Computed values

## bare HfO₂(001) (monoclinic, rearranged, 5.7 HBr adsorbed per nm²), cell area 1.05 nm²
HSE06//r²SCAN+rVV10 results
remark: a rebuilt layer, which a real surface needn't reach
shift of the vacuum level from the unmodified surface (against the potential deep in the slab): 0.03 eV

## α-quartz SiO₂(0001) surface bearing 9.7 geminal silanols per nm², with 0.7 OH per nm² then replaced by F, cell area 1.44 nm²
r²SCAN+rVV10 results
shift of the vacuum level from the unmodified surface (against the potential deep in the slab): 0.01 eV

## H-passivated Si(111) (one H per top Si atom) in which 5.2 H/nm² have been swapped for Cl, cell area 1.15 nm²
RPBE//r²SCAN+rVV10 results
remark: r2SCAN+rVV10 missed its lab check on level shifts
shift of the vacuum level from the unmodified surface (against the potential deep in the slab): 0.85 eV